r²SCAN run on TbCoGe (Pnma) finished: Ge quadrupolar coupling magnitude = 13.9 MHz, maximum germanium nuclear quadrupole resonance (NQR) frequency = 2.17 MHz
r²SCAN run on HfTaAl2 (P4/mmm) finished: Ta quadrupolar coupling magnitude = 1076 MHz, maximum tantalum nuclear quadrupole resonance (NQR) frequency = 231 MHz, V_zz(Al) = -2.68 ×10²¹ V/m², (V_xx − V_yy)/V_zz at the Al site = 0.04, Al quadrupolar coupling magnitude = 9.49 MHz, maximum aluminum nuclear quadrupole resonance (NQR) frequency = 2.84 MHz